Calculated properties

Compound & Symmetry & Theory & Result \\
\hline
AgRh$_{3}$Sc$_{4}$ & P4/mmm & r2SCAN & resistivity times mean free path along worst axis 16.4 ×10⁻¹⁶ Ω m² \\
Au12Zn3Al & P4/mmm & r2SCAN & colour CIELAB (L*) 80; colour CIELAB (a*) 7; colour CIELAB (b*) 4; colour CIELAB (C*) 8 \\
CaPtZn & P-62m & r2SCAN & states at the Fermi level per eV per atom of its element (Ca 3d) 0.20; states at the Fermi level per eV per atom of its element (Pt 5d) 0.11; states at the Fermi level per eV per atom of its element (Zn 3d) 0.005 \\
C$_{16}$H$_{38}$Cl$_{2}$CuN$_{6}$O$_{8}$ & P$\bar{1}$ & r2SCAN+rVV10 & mean Bader basin volume (N) 10.4 Å³; mean Bader basin volume (H) 6.2 Å³; mean Bader basin volume (Cu) 10.4 Å³; mean Bader basin volume (C) 7.9 Å³; mean Bader basin volume (O) 16.1 Å³; mean Bader basin volume (Cl) 5.4 Å³ \\
KPbCoCl5 & C2/c & r2SCAN+U+rVV10 shifted to the HSE06 gap & refractive index at long wavelengths 1.77; electronic permittivity 3.15; refractive index at 589 nm 1.81; birefringence at long wavelengths 0.025; birefringence at 589 nm 0.027; Abbe number 26 \\
GaIr$_{2}$CaAs & P4/nmm & r2SCAN & wavelength (dip in reflectance) 550 nm; reflectance (dip in reflectance) 46 % \\
BaSi$_{2}$P$_{2}$ & P4$_{2}$mc & HSE06 & calculated least direct gap 1.36 eV; calculated band gap with spin-orbit coupling 1.34 eV \\
Zn$_{2}$Au$_{10}$La & Fmmm & r2SCAN & interband ε2 (3 eV) 8.4; interband ε2 (5 eV) 5.8 \\